{"compound": "Pb2HfTiO6", "space_group": "Amm2", "method": "PBEsol", "calculated electronic band gap [eV]": 2.68}
{"compound": "CoCu", "space_group": "P-6m2", "method": "BLYP", "D(E) averaged from about 0.2 eV below to about 0.2 eV above E_F [states/eV per atom]": 1.028, "average Fermi velocity [10⁵ m/s]": 3.217, "spin polarization near the Fermi level [%]": -69.26, "maximum site-projected spin moment [μ_B]": 1.768}
{"compound": "VWN", "space_group": "Cm", "method": "LDA", "formation energy per atom [eV atom⁻¹]": -0.84}
{"compound": "RbLiTa2O6", "space_group": "R32", "system": "at 20 GPa", "method": "GLLB-SC", "effective mass of electrons [m₀]": 0.61}